First-principles data

When a C atom (in a molecule with no bond to the surface; bonded to 3 H and N; one of 6 alike) of intact adsorbed ZrCp(NMe2)3 on SiO2 (amorphous, Si-CH3 coverage 4.1 nm⁻²) (coverage 0.69 per nm²) is calculated with r2SCAN+rVV10 (remark: one small patch, and a learned potential made the glass), the d_min(C–H) is 1.09 Å, the longest C-H bond distance is 1.10 Å, the length of the C–N bond is 1.45 Å and the height above the topmost non-hydrogen atom of the adsorbate-free surface is 0.5 Å.